crystal, space group, system, functional, remark, result
MoP, P-6m2, "V_P–O complex, O adjacent to 3 Mo, relative to the defect-free crystal and gas-phase O2, pure P as reservoir for the removed P", r2SCAN meta-GGA, not checked against measurements, dissolution energy neglecting zero-point vibrations 0.70 eV; ZPE-corrected solution energy 0.72 eV
"bare α-quartz SiO2(0001), closed by siloxane bridges", -, "etch step (*O)SiF3 + HF(g) → *OH + SiF4(g) (HF breaking the last Si-O back bond; once the site has reacted with 3 HF), 1.44 nm² cell", RPBE//r2SCAN+rVV10, not checked against measurements, adsorption energy of the pre-reaction complex (negative if exothermic) 0.09 eV; reaction energy from separated reactants to separated products -0.56 eV; reaction energy from separated reactants to separated products at the most favorable site found -0.59 eV; energy change on forming the adsorbed products from the separated reactants -0.45 eV; desorption energy of the gas-phase product -0.11 eV
amorphous oxide with a metal composition of In:Ga:Zn = 5:1:6, -, "O atom (bonded to 1 In and 2 Zn at 1.91 to 2.12 Å), defect-free quenched configuration #6", LAK on r2SCAN geometries, such values missed their lab check; a learned potential made the glass, ¹⁷O quadrupole coupling constant (C_Q) 3.21 MHz
tetragonal SrTiO3, -, "Ir-on-Ti substitution, charge +1, spin 1, about C1 symmetry, nucleus: O with 1 Ir at 1.96 Å, 1 Ti at 2.00 Å and 2 Sr at 2.65 to 2.75 Å, 1.96 Å from the atom with the most spin, mean of 2 alike", r2SCAN on HSE06 geometries, some of the distortion may be the host's own, electric quadrupole interaction constant eQV_zz/h of O-17 -5.87 MHz; spin density integrated over the atom's Voronoi cell 0.070 electrons
H-terminated 3C-SiC(001)-(2×1), -, "reaction H* + H* → H2(g) (recombinative desorption) at the two atoms of one dimer (Si-H and Si-H), 1.52 nm² simulation cell", r2SCAN+rVV10, this method missed its lab check on barriers; a higher saddle may lie on the way; other bonds change too, activation barrier 3.51 eV; reverse activation barrier measured from the adsorbed final state 0.42 eV
wurtzite GaN, -, "Mn-on-Ga substitution next to a Cd-on-Ga substitution, charge -1, spin 2, about Cs symmetry, nucleus: Mn with 4 N at 1.87 to 2.01 Å, part of the defect and with the most spin", r2SCAN on HSE06 geometries, not checked against measurements, CQ(⁵⁵Mn) -26.6 MHz
(110) face of silicon with F at a coverage of 4.8 nm⁻² substituting for H in an original termination of one H per outermost atom, -, "recoil ejection of SiF from the surface, recoil group: whole SiF, direction: outward normal, Si-Si bonds to surface: 3, depth of group's Si below highest atom: 1.29 Å, cell: 1.25 nm², temperature: 0 K", HSE06 on r2SCAN geometries, the same calculation in r2SCAN missed its lab check on differences between elements' cohesive energies, unrelaxed removal energy of neutral SiF (all atoms fixed) 6.61 eV
gas-phase ligand exchange Rh(hfac)(CO)2 + SiH(CH3)3 → RhH(CO)2 + Si(CH3)3(OC(CF3)(CHC(CF3)(O))), -, hfac: hexafluoroacetylacetonate, PBE0-D3(BJ)//ωB97X-D3(BJ), not checked against measurements, ΔrH(298 K) 88.5 kJ mol⁻¹
initial complex formed between SiH2I2 and SiHCl in the gas phase en route to the insertion product SiH2ISiHClI, -, multiplicity = 1, ωB97M-V//ωB97X-D3(BJ), not checked against measurements, enthalpy relative to the separated reactants at 298 K -30.7 kJ mol⁻¹
"H transfer from adsorbed SiH3Cl to the surface, leaving adsorbed SiH2Cl, on Si-terminated C54-TiSi2(111) already bearing 10.3 CH3 per square nanometer", -, periodic surface cell of 1.36 square nanometres, RPBE//rev-vdW-DF2, "the surface itself rearranges; the layer rearranges into a lower form than its reference; the layer has a lower arrangement that the search missed; counts from the reactant's rearranged layer; the top may be too high, as its layer is in a higher form than the reactant's; may include a further rebuilding of the surface; the barrier may be too low, as DFT didn't follow the whole path; the reactant is unbound in this method, so this means little", "ETS − EIS, with the adsorbed reactant as initial state 3.03 eV"
abstraction Sn(CH3)4(g) + H(g) → Sn(CH2)(CH3)3(g) + H2(g), -, -, ωB97M-V//ωB97X-D3(BJ), -, Eckart tunnelling correction κ for the highest-energy TS at 100 °C 4.1; Eckart tunnelling correction κ for the highest-energy TS at 200 °C 2.3; Eckart tunnelling correction κ for the highest-energy TS at 300 °C 1.8; Eckart tunnelling correction κ for the highest-energy TS at 400 °C 1.5
ZrSiO4, I41/amd, "interstitial H, charge 0, spin 1/2, about C1 symmetry, nucleus: O with 1 Si at 1.61 Å and 2 Zr at 2.16 to 2.19 Å, 2.16 Å from the atom with the most spin", PBEsol on HSE06 geometries, this charge is never the stable one, ¹⁷O isotropic hyperfine coupling constant 4.96 MHz; A_dip(¹⁷O) (A∥ = A_iso + 2A_dip) -1.19 MHz; spin density integrated over the atom's Voronoi cell 0.029 electrons
Ir(C2H4)2Cp adsorbed on Ir(211) precovered with 7.7 CO per nm², -, periodic surface cell of 1.82 square nanometres, r2SCAN+rVV10//rev-vdW-DF2, the same calculation in rev-vdW-DF2 missed its lab check on clean surfaces; it binds differently on the clean surface, adsorption energy penalty vs. the clean surface (positive = weaker binding) 3.29 eV
monoclinic ZrO2, P2_1/c, "Nb-on-Zr substitution next to a F-on-O substitution, lowest-energy configuration for each charge state", HSE06 hybrid DFT, the supercell may bias an open shell's anisotropy; not checked against measurements, "formation enthalpy change ΔHf of the defect (q = +1, EF = E_VBM) at -1.5% hydrostatic volumetric strain -35 meV; formation enthalpy change ΔHf of the defect (q = +1, EF = E_VBM) at +1.5% hydrostatic volumetric strain 22 meV; ΔE_form (-2% biaxial strain, (001) plane, q = +1, EF at VBM) -152 meV; ΔE_form (+2% biaxial strain, (001) plane, q = +1, EF at VBM) 59 meV; strain-induced shift in formation energy for charge state q = +1 with EF at the valence band maximum, uniaxial stress along [100], ε = -1% -29 meV; strain-induced shift in formation energy for charge state q = +1 with EF at the valence band maximum, uniaxial stress along [100], ε = +1% 25 meV"
gaseous Ti(CH2tBu)Cl3, -, name: trichloro(neopentyl)titanium, binary-encounter-Bethe (BEB) theory on G0W0 levels//ωB97X-D3(BJ), not checked against measurements, maximum total EI cross section 28.0 Å²; electron energy at the ionization cross section maximum 72 eV
SiH2I adsorbate on Si-terminated Mo3Si(110) bearing 14.8 F atoms nm⁻², -, periodic surface cell of 1.35 square nanometres, rev-vdW-DF2, this method missed its lab check on clean surfaces; the surface itself rearranges; the layer rearranges into a lower form than its reference; an adsorbed state may be short-lived; the layer has a lower arrangement that the search missed; may include a further rebuilding of the surface; the clean surface was searched harder than the layer, adsorption energy penalty vs. the clean surface (positive = weaker binding) 1.41 eV